First-principles data

SCAN predicts that ordered Sn₂.₂₅Si₀.₇₅O₄ (space group C222, no. 21) has a m_e* of 0.49 m₀.

GFN1-xTB (tight binding) predicts that C₃Si₂ (space group R3m, no. 160) ((112̄0) plane strained biaxially by -3%, remaining dimensions unchanged) has an energy relative to the unstrained structure of 35.35 meV per atom and a half-trace of the in-plane stress tensor (compression negative) of -19.75 GPa.